First-principles data

We ran r²SCAN+rVV10 on a t-HfO2 (110) slab in vacuum (P42/nmc, 8 cation layers) (indexed with a = 3.6 Å, b = 3.6 Å, c = 5.2 Å, 2 × (O → 2 F) per 26 Å² surface cell on each side) (remark: not checked against measurements; it may have no barrier to the lower form; only metastable; the k-mesh can miss a band edge) and found that its IP (surface with the higher vacuum level) is 7.97 eV, its lower of the two faces' vacuum levels minus the valence band edge energy is 7.94 eV, its electron affinity χ on the side with the higher vacuum level is 2.94 eV, its EEA on the low-vacuum-level side of the slab is 2.91 eV and its computed band-gap energy (counting any surface states) is 5.03 eV.